DFT results

substitutional F on the O site in amorphous Ga-Zn-O (Ga:Zn = 1:5) (O site, d(Zn–O) = 1.88, 1.90 Å and d(Ga–O) = 1.98 Å in the defect-free cell) was studied in HSE06 (relaxed in HSE06) (remark: a learned potential made the glass; not checked against measurements; one site in one model), where its Fermi level, counted upwards from the conduction band minimum, at which the ion takes two electrons and parts into a neutral O vacancy and a distant ion (charge +1) equals 0.40 eV.

Within HSE06, F on O's site in amorphous In-Ga-Zn oxide (In:Ga:Zn = 3:1:2) (at an O site originally bonded to In at 2.03 Å, In at 2.05 Å, In at 2.08 Å) (remark: a learned potential made the glass; not checked against measurements; one site in one model) is found to have a Fermi level, counted upwards from the conduction band minimum, at which the ion takes two electrons and parts into a neutral O vacancy and a distant ion (charge +1) of 0.28 eV.

Cl on O's site in amorphous In-Ga-Zn oxide (In:Ga:Zn = 2:1:2) (at an O site originally bonded to Zn at 1.98 Å, In at 2.08 Å, In at 2.09 Å) was studied in DD-PBE0 (remark: a learned potential made the glass; not checked against measurements; one site in one model), where its Fermi level, counted upwards from the conduction band minimum, at which the ion takes two electrons and parts into a neutral O vacancy and a distant ion (charge +1) equals -0.02 eV.

Within HSE06, F on O's site in amorphous In-Ga-Zn oxide (In:Ga:Zn = 1:3:6) (at an O site originally bonded to Ga at 1.84 Å, Zn at 1.99 Å, Zn at 2.01 Å, Zn at 2.07 Å) (remark: a learned potential made the glass; not checked against measurements; one site in one model) is found to have a Fermi level, counted upwards from the conduction band minimum, at which the ion takes two electrons and parts into a neutral O vacancy and a distant ion (charge +1) of 0.47 eV.

the fluorine-on-oxygen substitutional defect in Ga2O3 (amorphous) (O site, first coordination shell in the undefected structure: 3 Ga at 1.83, 1.91, 1.92 Å) was studied in DD-PBE0 (remark: a learned potential made the glass; not checked against measurements; one site in one model), where its Fermi level, counted upwards from the conduction band minimum, at which the ion takes two electrons and parts into a neutral O vacancy and a distant ion (charge +1) equals -0.79 eV.

Within DD-PBE0, one Cl atom replacing one O atom in a-InGaZnO4 cooled at a rate of 270 K ps⁻¹ (O site, original bond lengths Ga–O 1.87 Å, Zn–O 2.03 and 2.05 Å, In–O 2.26 Å) (remark: a learned potential made the glass; not checked against measurements; one site in one model; includes a lasting rearrangement of the glass) is found to have a Fermi level, counted upwards from the conduction band minimum, at which the ion takes two electrons and parts into a neutral O vacancy and a distant ion (charge +1) of 0.37 eV.

Within HSE06 (relaxed in HSE06), substitutional F at the O site in a-InGaZnO with In:Ga:Zn = 3:2:1 (O site, original bond lengths Ga–O 1.87 Å, Zn–O 2.04 and 2.09 Å, In–O 2.10 Å) (remark: a learned potential made the glass; not checked against measurements; one site in one model; includes a lasting rearrangement of the glass) is found to have a Fermi level, counted upwards from the conduction band minimum, at which the ion takes two electrons and parts into a neutral O vacancy and a distant ion (charge +1) of 0.64 eV.

F on O's site in amorphous In-Ga oxide (In:Ga = 3:1) (mean over 3 sites with 1 In + 2 Ga around the replaced O) was studied in HSE06 (remark: a learned potential made the glass; not checked against measurements; the sites that gave a value needn't be typical; some of the neutral vacancies are shallow in r2SCAN, and may ionise in a larger cell), where its Fermi level, counted upwards from the conduction band minimum, at which the ion takes two electrons and parts into a neutral O vacancy and a distant ion (charge +1) equals 0.82 eV.

F on O's site in amorphous In-Zn oxide (In:Zn = 5:1) (at an O site originally bonded to In at 2.06 Å, In at 2.13 Å, In at 2.24 Å) was studied in HISS (remark: a learned potential made the glass; not checked against measurements; one site in one model), where its Fermi level, counted upwards from the conduction band minimum, at which the ion takes two electrons and parts into a neutral O vacancy and a distant ion (charge +1) equals 0.59 eV.

Within HSE06, substitutional Cl on the O site in amorphous In-Ga-O (In:Ga = 1:2) (O site, first coordination shell in the undefected structure: 3 Ga at 1.86, 1.87, 2.06 Å) (remark: a learned potential made the glass; not checked against measurements; one site in one model; includes a lasting rearrangement of the glass) is found to have a Fermi level, counted upwards from the conduction band minimum, at which the ion takes two electrons and parts into a neutral O vacancy and a distant ion (charge +1) of 0.85 eV.

Within HSE06, substitutional Cl at the O site in a-InGaZnO with In:Ga:Zn = 1:2:1 (O site originally coordinated by two Ga (1.84, 1.93 Å), one In (2.10 Å) and one Zn (2.30 Å)) (remark: a learned potential made the glass; not checked against measurements; one site in one model; includes a lasting rearrangement of the glass) is found to have a Fermi level, counted upwards from the conduction band minimum, at which the ion takes two electrons and parts into a neutral O vacancy and a distant ion (charge +1) of 0.40 eV.

substitutional Cl on the O site in amorphous In-Zn-O (In:Zn = 1:3) (O site originally coordinated by four Zn atoms at 1.92, 1.96, 1.99 and 2.02 Å) was studied in DD-PBE0 (remark: a learned potential made the glass; not checked against measurements; one site in one model), where its Fermi level, counted upwards from the conduction band minimum, at which the ion takes two electrons and parts into a neutral O vacancy and a distant ion (charge +1) equals 0.91 eV.